First-principles data

[DFT-LDA] trigonal N2PbSi (P3m1, No. 156), (0001) plane strained biaxially by +0.5% (remark: doubtful): electron effective mass = 0.59 electron masses
[DFT (PBEsol)] Ca3SeTe2 (P-6m2): bulk modulus = 43 GPa
[r2SCAN meta-GGA] orthorhombic GeSi11 (C222, No. 21): volume = 15 Å³ per atom
[r2SCAN meta-GGA] rhombohedral MgO2Zn (R-3m, No. 166), -1.5% axial strain in the [11-20] direction: volume = 9 Å³ per atom
[DFT (PBEsol)] S2SeSn4Te, two-dimensional crystal: hole mass (harmonic mean over directions) = 0.151 m_e
[DFT (PBEsol)] tetragonal CaO6PbSrTi (I-4, No. 82): formation energy = -2.5 eV per atom
[PBE0] Al2AsP (R3m): calculated band gap = 2.7 eV
[DFT (PBEsol)] trigonal InLiTe2 (P3m1, No. 156) (remark: doubtful): shear modulus (Hill average) = 8.02 GPa, Young's modulus (Hill average) = 21.71 GPa, elastic constant C11 = 42.96 GPa, elastic constant C12 = 26.49 GPa, elastic constant C13 = 13.67 GPa, elastic constant C33 = 33.79 GPa
[RPBE] Sn (Fm-3m): density of states at the Fermi level = 0.557 states/eV per atom, mean Fermi velocity = 14.50 10⁵ m/s
[PBE+U] Na2NiGaF7 (Imma): largest spin moment on one atom = 1.840 μB
[PET-OMAD-S (machine-learned potential)] rhombohedral Si7Sn3 (R3m, No. 160), (0001) plane strained biaxially by -2%: volume = 23 Å³ per atom
[DFT-LDA] tetragonal AsIn2P (P-4m2, No. 115), (001) plane strained biaxially by +2.25%: calculated band gap = 0.0 eV
[DFT (PBE)] cubic AlMn (Pm-3m, No. 221), +4.5% shear deformation between [110] and [001]: magnetic moment = 0.9 μB per atom
[MS2] monoclinic HfSi4Ti3 (Pm, No. 6), -4.5% (001) biaxial strain, out-of-plane dimension fixed: density of states within about 0.2 eV of the Fermi level = 0.261 states/eV per atom
[DFT (PBE)] cubic PRu2 (Fm-3m, No. 225): formation energy = -0.3 eV per atom
[DFT (PBEsol)] Y2C2IBr, sheet, +2% uniaxial strain along a shortest lattice vector (remark: doubtful): work function = 4.6 eV